{"compound": "Sr2MgIrO6", "space_group": "Fm-3m", "system": "(111) in-plane biaxial strain of +2%", "method": "PET-OMat-S (machine-learned potential)", "energy relative to the unstrained cell [meV/atom]": 7.209, "mean in-plane stress, positive in tension [GPa]": 4.492}
{"compound": "AlIn2Ga3As6", "space_group": "Cm", "system": "under +3.6% shear between [001] and [010]", "method": "DFT-PBE", "remark": "doubtful: it includes the strain energy of another functional's geometry", "energy relative to the unstrained cell [meV/atom]": 3.919}
{"compound": "In6Sn", "space_group": "C2/m", "system": "(001) in-plane biaxial strain of +1.5%", "method": "DFT-PBEsol", "remark": "doubtful", "energy relative to the unstrained cell [meV/atom]": 1.715}
{"compound": "zinc-blende aluminum phosphide", "space_group": "F-43m", "system": "+3.6% uniaxial deformation along [110], cell otherwise fixed", "method": "GFN1-xTB (tight binding)", "energy relative to the unstrained cell [meV/atom]": 10.05, "uniaxial stress, positive in tension [GPa]": 4.065}
{"compound": "MoWS2Te2", "space_group": "P-6m2", "system": "(0001) in-plane biaxial strain of -0.75%", "method": "MACE-MPA-0+D3(BJ) (machine-learned potential)", "energy relative to the unstrained cell [meV/atom]": 1.243, "mean in-plane stress, positive in tension [GPa]": -1.303}
{"compound": "CuGaSSe", "space_group": "Pmm2", "system": "(001) in-plane biaxial strain of -2%", "method": "PET-OMAD-S+D3(BJ) (machine-learned potential)", "energy relative to the unstrained cell [meV/atom]": 4.409, "mean in-plane stress, positive in tension [GPa]": -1.858}
{"compound": "NaAlTe2", "space_group": "I4/mcm", "system": "(001) in-plane biaxial strain of -0.5%", "method": "PET-OMAD-S (machine-learned potential)", "energy relative to the unstrained cell [meV/atom]": 0.214, "mean in-plane stress, positive in tension [GPa]": -0.186}
{"compound": "Li2ZnSnS4", "space_group": "I-42m", "system": "-1.5% strain applied along the [100] axis", "method": "PET-OMAD-S (machine-learned potential)", "energy relative to the unstrained cell [meV/atom]": 0.436, "uniaxial stress, positive in tension [GPa]": -0.444}
{"compound": "SnGeS4", "space_group": "P-3m1", "system": "under +2.25% shear between [11-20] and [0001]", "method": "rev-vdW-DF2", "energy relative to the unstrained cell [meV/atom]": 0.336, "shear stress [GPa]": 0.227}
{"compound": "YSc2InN4", "space_group": "R3m", "system": "(0001) in-plane biaxial strain of -2.4%", "method": "MACE-MPA-0+D3(BJ) (machine-learned potential)", "energy relative to the unstrained cell [meV/atom]": 19.78, "mean in-plane stress, positive in tension [GPa]": -11.08}
{"compound": "Pd4SiGe3", "space_group": "I4mm", "system": "-0.8% strain applied along the [100] axis", "method": "MACE-MPA-0 (machine-learned potential)", "energy relative to the unstrained cell [meV/atom]": 0.432, "uniaxial stress, positive in tension [GPa]": -1.120}
{"compound": "ScInN2", "space_group": "R-3m", "system": "(0001) in-plane biaxial strain of -0.8%", "method": "DFT-PBEsol", "energy relative to the unstrained cell [meV/atom]": 2.136, "mean in-plane stress, positive in tension [GPa]": -3.647}
{"compound": "GeSc2Se2Te2", "space_group": "I-4m2", "system": "+1.6% equibiaxial strain in (001), other strain components zero", "method": "DFT (LDA)", "energy relative to the unstrained cell [meV/atom]": 6.739, "mean in-plane stress, positive in tension [GPa]": 2.584}
{"compound": "Ga4Se3S", "space_group": "R3m", "system": "(0001) in-plane biaxial strain of -1.6%", "method": "BLYP+D3(BJ)", "energy relative to the unstrained cell [meV/atom]": 4.144, "mean in-plane stress, positive in tension [GPa]": -1.962}
{"compound": "Mg10TlGa", "space_group": "C2", "system": "(001) in-plane biaxial strain of -4.5%", "method": "DFT-PBE", "remark": "doubtful", "energy relative to the unstrained cell [meV/atom]": 15.96}
{"compound": "Co9S8 (nonacobalt octasulfide)", "space_group": "Fm-3m", "system": "(110) in-plane biaxial strain of -1.5%", "method": "MACE-MPA-0 (machine-learned potential)", "energy relative to the unstrained cell [meV/atom]": 4.637, "mean in-plane stress, positive in tension [GPa]": -3.603}
{"compound": "Pt6GeSi2", "space_group": "P31m", "system": "+1.5% biaxial strain in the (0001) plane", "method": "PET-MAD-S 1.6 (machine-learned potential)", "energy relative to the unstrained cell [meV/atom]": 2.634, "mean in-plane stress, positive in tension [GPa]": 1.833}
{"compound": "TaW2N3", "space_group": "P-6m2", "system": "+1% biaxial strain in the (0001) plane", "method": "PET-OMAD-S (machine-learned potential)", "energy relative to the unstrained cell [meV/atom]": 3.361, "mean in-plane stress, positive in tension [GPa]": 5.171}
{"compound": "rhombohedral antimony", "space_group": "R-3m", "system": "+1% uniaxial deformation along [11-20], cell otherwise fixed", "method": "DFT-PBE", "energy relative to the unstrained cell [meV/atom]": 0.884, "uniaxial stress, positive in tension [GPa]": 0.871}
{"compound": "ScGaAl2N4", "space_group": "Cm", "system": "-4.5% uniaxial strain along [010]", "method": "PET-MAD-S 1.6 (machine-learned potential)", "energy relative to the unstrained cell [meV/atom]": 21.32, "uniaxial stress, positive in tension [GPa]": -13.46}
{"compound": "PtIrSi2", "space_group": "Pmn21", "system": "(001) in-plane biaxial strain of +1%", "method": "PET-OMat-S (machine-learned potential)", "energy relative to the unstrained cell [meV/atom]": 3.256, "mean in-plane stress, positive in tension [GPa]": 3.488}
{"compound": "TaNb3As2Bi2", "space_group": "Cm", "system": "(010) in-plane biaxial strain of -3%", "method": "DFT-PBEsol", "energy relative to the unstrained cell [meV/atom]": 20.88, "mean in-plane stress, positive in tension [GPa]": -5.965}
{"compound": "In2GaP3", "space_group": "Imm2", "system": "-1.6% strain applied along the [001] axis", "method": "DFT-PBEsol", "energy relative to the unstrained cell [meV/atom]": 1.291, "uniaxial stress, positive in tension [GPa]": -1.057}
{"compound": "In2Al5AsSb4P2", "space_group": "Cm", "system": "-1% strain applied along the [100] axis", "method": "MACE-MPA-0 (machine-learned potential)", "energy relative to the unstrained cell [meV/atom]": 0.428, "uniaxial stress, positive in tension [GPa]": -0.494}
{"compound": "Mg4SnSiO8", "space_group": "P3m1", "system": "+1.5% uniaxial deformation along [0001], cell otherwise fixed", "method": "MACE-MPA-0 (machine-learned potential)", "energy relative to the unstrained cell [meV/atom]": 2.215, "uniaxial stress, positive in tension [GPa]": 4.004}
{"compound": "Cd3BeS3Se", "space_group": "R3m", "system": "under +1.5% shear between [1-100] and [11-20]", "method": "SevenNet-0 (machine-learned potential)", "energy relative to the unstrained cell [meV/atom]": 0.370, "shear stress [GPa]": 0.338}
{"compound": "3C-silicon carbide", "space_group": "F-43m", "system": "(111) in-plane biaxial strain of +3%", "method": "GFN1-xTB (tight binding)", "energy relative to the unstrained cell [meV/atom]": 29.43, "mean in-plane stress, positive in tension [GPa]": 13.26}
{"compound": "InGaO3", "space_group": "Cm", "system": "+2% strain applied along the [010] axis", "method": "DFT-r2SCAN", "remark": "doubtful: it includes the strain energy of another functional's geometry", "energy relative to the unstrained cell [meV/atom]": 4.004}
{"compound": "VMo3Ge4Si4", "space_group": "Imm2", "system": "+2.4% equibiaxial strain in (001), other strain components zero", "method": "SevenNet-0 (machine-learned potential)", "energy relative to the unstrained cell [meV/atom]": 18.61, "mean in-plane stress, positive in tension [GPa]": 8.191}
{"compound": "Co3Ni3PdZn", "space_group": "P4mm", "system": "-1.5% equibiaxial strain in (110), other strain components zero", "method": "CHGNet 0.3.0 (machine-learned potential)", "energy relative to the unstrained cell [meV/atom]": 5.633, "mean in-plane stress, positive in tension [GPa]": -5.192}
{"compound": "GeSi7", "space_group": "R3m", "system": "-4.5% equibiaxial strain in (0001), other strain components zero", "method": "GFN1-xTB (tight binding)", "energy relative to the unstrained cell [meV/atom]": 66.21, "mean in-plane stress, positive in tension [GPa]": -11.84}
{"compound": "Ni3Ag2CuSn2", "space_group": "Pm", "system": "(010) in-plane biaxial strain of +1.5%", "method": "MACE-MPA-0 (machine-learned potential)", "energy relative to the unstrained cell [meV/atom]": 3.168, "mean in-plane stress, positive in tension [GPa]": 2.116}